Calculations on Cu2P2O7 in P2_1/c with r2SCAN meta-GGA yield a maximum site-projected spin moment of 0.727 Bohr magnetons.
Calculations on NdCuSn3 in I4mm with PBEsol+SOC (remark: not the ground state) yield a maximum site-projected spin moment of 3.255 Bohr magnetons and a largest orbital moment magnitude on any atom of 2.995 Bohr magnetons.
Calculations on Mg2MnTeO6 in P1 (spins 120° spiral) with optB86b-vdW+U yield a maximum site-projected spin moment of 4.612 Bohr magnetons.
Calculations on La2FeAlO6 in P4/mmm with r2SCAN meta-GGA yield a maximum site-projected spin moment of 4.017 Bohr magnetons.
Calculations on Na3CrH6 in C2/m with PBEsol+SOC yield a maximum site-projected spin moment of 2.839 Bohr magnetons and a largest orbital moment magnitude on any atom of 0.015 Bohr magnetons.
With AM05, we obtain for LiFeC2O6 in R-3 (remark: not the ground state) a maximum site-projected spin moment of 4.021 Bohr magnetons.
With HSE06+D3(BJ), we obtain for CuAgIrBr6 in R3 (+2.4% biaxial strain in the (0001) plane, other dimensions held) a maximum site-projected spin moment of 0.347 Bohr magnetons.
Calculations on Ba3Tb2O5Cl2 in I4/mmm (+2.4% biaxial strain in the (110) plane) with HSE06 hybrid DFT yield a maximum site-projected spin moment of 5.862 Bohr magnetons.
With PBEsol+U, we obtain for Mg2MnWO6 in P2_1/c (spins alternating (001) planes) a maximum site-projected spin moment of 4.565 Bohr magnetons.
With r2SCAN meta-GGA, we obtain for Ru2Ir9Co in P4/mmm (+1.2% biaxial strain in the (001) plane) (remark: doubtful) a maximum site-projected spin moment of 2.143 Bohr magnetons.
With HSE06 hybrid DFT, we obtain for MgCoSn2O6 in R3 a maximum site-projected spin moment of 2.692 Bohr magnetons.
Calculations on Ba2MnO3 in P-3m1 (at 16 GPa) with r2SCAN meta-GGA yield a maximum site-projected spin moment of 4.478 Bohr magnetons.